crystal  space group  method  static k value
FeGa2(PO4)3  C2  r2SCAN+U and HSE06  5.8
double perovskite Sr2CaTeO6  -  r²SCAN  13.0
KLuS2  R-3m  r²SCAN  10.9
NaInSe2  R-3m  r²SCAN  16.1
BaNi2Sn2O7  I4/mmm  r2SCAN+U and HSE06  14.8
Y4Al2O9  P21/c  r²SCAN  13.8
ordered SnSe0.25S0.75  Pm  r2SCAN and r2SCAN+rVV10  28.6
BaGaAlO4  C2  r²SCAN  11.3
TiTa(PO4)3  R3c  r²SCAN  11.5
Sr2ZnIrO6  P-1  r2SCAN and HSE06  23.4
CrVO4-type TiPO4  Cmcm  r2SCAN+U and HSE06  8.9
AlTi2O5  Cmcm  PBEsol+U  14.9
Zn4TeSe2S  I-42m  r²SCAN  9.7
BaMnO2Se  Cmcm  r2SCAN and HSE06  10.4
Sr2AlGeP  P2_1/m  r2SCAN and r2SCAN+rVV10  19.6
Na3VO3S  R3c  r²SCAN  6.7